Computed values

According to GGA-PBEsol, ScInSi2 (P-3m1) (remark: without LO-TO splitting) has an ω_max(Γ) of 365 cm^-1.
At the PET-OMAD-S (machine-learned potential) level, Zn7STe6 (R-3m) (remark: without LO-TO splitting) shows an ω_max(Γ) of 188 cm^-1.
At the HSE level, Mg3ZnSTe3 (R3m) (remark: without LO-TO splitting) shows an ω_max(Γ) of 297 cm^-1.
According to PET-OMAD-S (machine-learned potential), ScTi2N3 (P-3m1) (remark: without LO-TO splitting) has an ω_max(Γ) of 604 cm^-1.
At the MACE-MPA-0 (machine-learned potential) level, FeCo5Mg2 (I4/mmm) (remark: without LO-TO splitting) shows an ω_max(Γ) of 332 cm^-1.
At the PET-OMAD-S (machine-learned potential) level, PtAg15 (P-6m2) (remark: without LO-TO splitting) shows an ω_max(Γ) of 176 cm^-1.
According to PET-OMat-S (machine-learned potential), PtCu3Al6 (P3m1) (remark: without LO-TO splitting) has an ω_max(Γ) of 353 cm^-1.
At the PET-OMat-S (machine-learned potential) level, CaLiGe (P6_3/mmc) (remark: without LO-TO splitting) shows an ω_max(Γ) of 365 cm^-1.
At the GGA-PBEsol level, Cd2Ga3AlIn2 (C2/m) (remark: without LO-TO splitting) shows an ω_max(Γ) of 183 cm^-1.
At the PET-OMAD-S (machine-learned potential) level, Si5Ge6C (Pm) (remark: without LO-TO splitting) shows an ω_max(Γ) of 628 cm^-1.
At the MACE-MPA-0 (machine-learned potential) level, CeZnCd (P-62m) (remark: without LO-TO splitting) shows an ω_max(Γ) of 143 cm^-1.
At the PET-MAD-S 1.6 (machine-learned potential) level, InAl5P2As4 (Cm) (remark: without LO-TO splitting) shows an ω_max(Γ) of 409 cm^-1.
According to HSE, Pd3Al (P6_3/mmc) (remark: without LO-TO splitting) has an ω_max(Γ) of 240 cm^-1.
According to SevenNet-l3i5 (machine-learned potential), TaAu6Ag (C2/m) (remark: without LO-TO splitting) has an ω_max(Γ) of 141 cm^-1.
At the HSE level, HfTaZr2Ge2 (P4mm) (remark: without LO-TO splitting) shows an ω_max(Γ) of 293 cm^-1.
According to rVV10, C28H16S2 (P2_1/c) (at 6 GPa) (remark: without LO-TO splitting) has an ω_max(Γ) of 3255 cm^-1.